First-principles data

Crystal  Symmetry  Theory  Compression modulus [GPa]
AgSn2As3  Cc, No. 9  PET-OMat-S (machine-learned potential)  47
Nb4W3  R-3m, No. 166  MACE-MPA-0 (machine-learned potential)  258
Fe3Co3Ni  I4mm  EAM (force field)  146
TiNb5Mo6  Immm, No. 71  PET-MAD-S 1.6 (machine-learned potential)  149
Zr5Ru  P4/mmm, No. 123  PET-OMAD-S (machine-learned potential)  99
Rb2OsF6  Fm-3m, No. 225  DFT-PBEsol  16
MoCrAs4  Cm, No. 8  PET-OMat-S (machine-learned potential)  106
CoCu3  C2/m, No. 12  DFT-PBEsol  182
Fe3Co3Pt2Ni2  P4mm  SevenNet-l3i5 (machine-learned potential)  156
Ti5WMn4  P4/mmm, No. 123  DFT (r2SCAN)  194
In3PSb2  P-3m1  PET-MAD-S 1.6 (machine-learned potential)  58
Cs3K2NaAs2  C2/m  SevenNet-l3i5 (machine-learned potential)  16